{"compound": "(101) face of alpha-cristobalite SiO2 carrying 4.9 hydroxyls per square nanometre as single silanols", "system": "N atom (in C7H12NZr; bonded to 2 C and Zr) of the adsorbed product of the step O-Zr(C5H5)(NMe2)2* → O-ZrH(C5H5)(NMe2)* + MeN=CH2 (earlier: ZrCp(NMe2)3 binds at O-H and loses NMe2 as HNMe2), 0.61 nm⁻² coverage", "method": "r²SCAN ΔSCF on r²SCAN+rVV10 geometries", "remark": "not checked against measurements; the product may have lower forms", "core-level N 1s binding-energy shift (relative to N bonded to 2 C and Zr in gaseous ZrCp(NMe2)3, a mean over 3 such atoms) [eV]": 0.82, "initial-state part of the N 1s shift (relative to N bonded to 2 C and Zr in gaseous ZrCp(NMe2)3, a mean over 3 such atoms) [eV]": 1.42, "final-state (screening) part of the N 1s shift (relative to N bonded to 2 C and Zr in gaseous ZrCp(NMe2)3, a mean over 3 such atoms) [eV]": -0.60}
{"compound": "wurtzite AlN", "space_group": "P63mc", "system": "Zr on Al's site next to interstitial N, charge 0, atom: N with 1 N at 1.48 Å, 2 Al at 1.78 to 1.91 Å and 1 Zr at 2.08 Å, part of the defect", "method": "r²SCAN ΔSCF", "remark": "such values missed their lab check", "core-level N 1s binding-energy shift (relative to the perfect crystal) [eV]": 0.16, "initial-state part of the N 1s shift (relative to the perfect crystal) [eV]": 0.27, "final-state (screening) part of the N 1s shift (relative to the perfect crystal) [eV]": -0.11}
{"compound": "Si3N4 on Si(001)", "system": "N atom (bonded to 3 Si at 1.77 to 1.81 Å; 1.5 Å from the defect's centre; 1.9 Å into the Si from the interface) at a Si vacancy (charge 0; 2.5 Å into the Si from the interface) in a stack", "method": "PBEsol ΔSCF on HSE06 geometries", "remark": "atoms' shifts narrowly missed their lab check; one small model of the interface; atoms move off their sites", "core-level N 1s binding-energy shift (relative to the same atom without the defect) [eV]": -0.14, "initial-state part of the N 1s shift (relative to the same atom without the defect) [eV]": 0.40, "final-state (screening) part of the N 1s shift (relative to the same atom without the defect) [eV]": -0.54}
{"compound": "hydroxyl-covered monoclinic HfO2(-111) with OH densities of 2.3 nm⁻² (terminal) and 2.3 nm⁻² (bridging)", "system": "N atom (bonded to 2 H and C, and to Hf of the surface; donating an H bond to O) of intact adsorbed MeNH2, 0.76 nm⁻² coverage", "method": "r²SCAN ΔSCF on r²SCAN+rVV10 geometries", "remark": "not checked against measurements", "core-level N 1s binding-energy shift (relative to N bonded to 2 H and C in gaseous MeNH2) [eV]": -0.39, "initial-state part of the N 1s shift (relative to N bonded to 2 H and C in gaseous MeNH2) [eV]": 1.45, "final-state (screening) part of the N 1s shift (relative to N bonded to 2 H and C in gaseous MeNH2) [eV]": -1.84}